With HSE06, we obtain for CHf2N4 (P-3m1, No. 164) a computed least direct gap of 3.84 eV, a computed band gap with spin-orbit coupling of 3.52 eV, a density of 8.19 g/cm³ and an energy above competing phases of -7 meV/atom.
With r²SCAN, we obtain for LaScCu2Si2 (P-3m1) an elongation of the equilibrium shape of 1, a flatness of the equilibrium shape of 1.15, a share of the equilibrium shape on its main form of face of 38 %, a mean surface energy of the equilibrium shape of 1.35 J/m², a formation energy of a 5 nm particle of -0.495 eV per atom and a sphericity of the equilibrium shape of 0.94.
Calculations on the (111) surface of L12 LaSn3 (Pm-3m) with RPBE yield an adsorption energy of O by RPBE of -0.079 eV.
With r²SCAN, we obtain for the (31-1) surface of Ag4In4(TeO4)(SeO4)7 (Cm) a surface energy of 0.4 J/m2.